First-principles data

Q: What does HSE06 hybrid DFT give for a (001)-oriented surface of Al2SnTe in No. 122 (outermost layer a half layer of Al, subsurface SnTe, from the bulk band edges)?
A: The ionization energy is 5.48 eV.

Task: estimate the HSE06 hybrid DFT result for N on Se's site in Zn4SeS3 in P-43m (remark: further charges may be stable).
Answer: donor level (+1/0) above Ev 0.13 eV, donor level (+1/0) below Ec 2.93 eV, acceptor level (0/-1) above Ev 0.15 eV and acceptor level (0/-1) below Ec 2.91 eV